Calculated properties

According to r2SCAN, an O atom (neighbours Zn at 2.01 Å (which has 4 O), Zn at 2.04 Å (5 O), In at 2.12 Å (5 O), In at 2.15 Å (5 O); 2.12 Å from the defect) at an O vacancy (charge +2; the missing O was bonded to 1 In, 1 Ga and 2 Zn; nearest metals Zn at 1.8 Å, In at 2.1 Å, Zn at 2.5 Å, Ga at 2.7 Å and Zn at 3.1 Å) in amorphous In-Ga-Zn-O (In:Ga:Zn = 2:1:3) (remark: such values missed their lab check; a learned potential made the glass; includes a lasting rearrangement of the glass) has a ¹⁷O quadrupolar coupling constant C_Q of 3.45 MHz and an EFG tensor asymmetry of 0.59.

According to LAK on r²SCAN geometries, an O atom (bonded to 3 In and 1 Ga; 2.89 Å from the defect) at interstitial H (charge +1; as a hydroxyl; nearest metals In at 2.6 Å, In at 2.7 Å, In at 2.8 Å, Ga at 2.8 Å and Zn at 2.9 Å) in amorphous phase of InGaZnO4 (270 K/ps quench) (remark: such values missed their lab check; a learned potential made the glass; includes a lasting rearrangement of the glass) has a ¹⁷O quadrupolar coupling constant C_Q of 1.87 MHz.

According to LAK on r²SCAN geometries, an O atom (bonded to 2 In and 1 Ga; to 2 In and 2 Ga without the defect; 2.52 Å from the defect) at an O vacancy (charge +2; the missing O was bonded to 1 In and 2 Ga; nearest metals Ga at 1.7 Å, Ga at 1.9 Å, In at 2.2 Å, In at 3.2 Å and Ga at 3.5 Å) in a-In-Ga-O (cation ratio In:Ga = 1:2) (remark: such values missed their lab check; a learned potential made the glass) has a ¹⁷O quadrupolar coupling constant C_Q of 3.73 MHz.

At the HSE06 on r²SCAN geometries level, an O atom (neighbours Zn at 1.86 Å (which has 3 O), Zn at 1.90 Å (4 O), Zn at 1.94 Å (4 O); 3.28 Å from the defect) at an O vacancy (charge 0; the missing O was bonded to 1 In and 3 Zn; nearest metals In at 1.3 Å, Zn at 1.7 Å, Zn at 2.4 Å, Zn at 2.6 Å and Zn at 3.5 Å) in a-In-Zn-O (cation ratio In:Zn = 1:2) (remark: such values missed their lab check; a learned potential made the glass) shows a ¹⁷O quadrupolar coupling constant C_Q of 5.46 MHz and an EFG tensor asymmetry of 0.60.